First-principles data

| Compound | Space group | Theory | Result | observed |
|---|---|---|---|---|
| HgMgP2Zn | I41/acd | DFT (r2SCAN) | shear modulus 27 GPa; modulus of elasticity in tension 69 GPa | - |
| Ga2LaO6Y | Pmc21 | hybrid DFT (HSE06) | ΔHf -2.80 eV/atom | - |
| Al2Y2Zn15 | R-3m | DFT (PBEsol) | electrical resistivity at 300 K 15.7 uOhm cm | - |
| Ba2Cl7Er | P21/c | r2SCAN+rVV10 | crystal density 4.20 g/cm^3; energy above the convex hull of competing phases -11 meV atom⁻¹ | - |
| Zr2Ru3SiTe | R3m | revTPSS | V/N 17.1 Å^3/atom | - |
| Al2O3 (aluminum oxide) | C2/m | DFT (r2SCAN) | bulk modulus B0 117 GPa | Al2O3 (phase not stated): bulk modulus 251.2 GPa (adiabatic) |
| Sc2ZrS5 | C2/m | fully quasi-harmonic phonons in HSE06 (with r2SCAN's k-mesh correction) | HSE06 fully quasi-harmonic mean linear CTE at 300 K 10.1 ppm/°C | - |
| AlHfNbZr | Amm2 | DFT (r2SCAN) | fully quasi-harmonic mean linear thermal expansivity at T = 300 K computed with r2SCAN 8.2 ppm/°C; percentage of the positive CTE contribution offset by negative-Grüneisen modes at 300 K (r2SCAN) 0.00 %; r2SCAN mismatch in average coefficient of linear thermal expansion over 300–1000 K against a target of 8 × 10⁻⁶/K 0.5 ppm/°C | - |